First-principles data

ternary skutterudite Ge₃Ir₂S₃ [R3̄]
functional: r2SCAN+rVV10
formation energy: -0.59 eV/atom

Fe₃Ir [P6̄m2]
functional: r2SCAN
density: 11.57 g/cm³
energy above competing phases: 218 meV/atom
cohesive energy: 5.23 eV/atom
states at Fermi level: 1.07 per eV per atom

ordered AgI₁.₅Br₀.₅ [P2₁/m]
functional: rev-vdW-DF2
net magnetic moment: 0.00 μB/atom

ThTe₂Br₂ [C2/m]
functional: r2SCAN+rVV10
density: 6.07 g/cm³
energy above competing phases: 13 meV/atom
cohesive energy: 4.26 eV/atom

TiFeAs [P6̄2m]
functional: r2SCAN
formation energy: -0.68 eV/atom

GdRhZn₄ [F4̄3m]
functional: r2SCAN+rVV10
net magnetic moment: 0.00 μB/atom

Ag2S3 [C2/c]
functional: HSE06
calculated band gap: 2.20 eV

SrLaNiRuO₆ [Pc]
functional: r2SCAN+rVV10
formation energy: -2.38 eV/atom